amorphous InGaZnO4 (cooled at 3 K/ps), O atom (neighbours Ga at 1.87 Å (which has 4 O), Zn at 1.98 Å (4 O), In at 2.14 Å (5 O), Ga at 2.20 Å (5 O); 2.88 Å from the defect) at an O vacancy holding one H (charge 0; as H on metal; the missing O was bonded to 3 In; nearest metals In at 2.1 Å, In at 2.1 Å, In at 2.2 Å, Zn at 2.9 Å and Ga at 3.5 Å) by HSE06 on r2SCAN geometries (remark: not checked against measurements; a learned potential made the glass; it may ionize in a larger cell; this form is never the stable one in HSE06) → ¹⁷O isotropic hyperfine coupling constant -41.9 MHz, ¹⁷O hyperfine principal value (smallest in magnitude) -36.2 MHz, intermediate-magnitude principal component of the oxygen-17 hyperfine interaction -36.5 MHz, ¹⁷O hyperfine tensor eigenvalue of greatest magnitude -52.9 MHz